Calculated properties

r2SCAN+rVV10 gives the reaction Hf(NMe2)4 → C8H23HfN4* + H* (by C-H scission; Hf(NMe2)4 = tetrakis(dimethylamido)hafnium) at a full inhibitor layer of trichloro(propyl)silane (bound by Si(nPr)Cl3 → SiC3H7Cl* + 2 Cl*; 1.3 per nm²), less one molecule per cell, on bare Ru(0001) surface (1.57 nm² cell) (remark: the inhibitors move aside, over an unknown barrier) a Bader charge of the reacting Ru atom at the transition state of 0.07 e, a Bader charge of the reacting C atom at the transition state of 0.21 e and a Bader charge of the reacting H atom at the transition state of -0.04 e.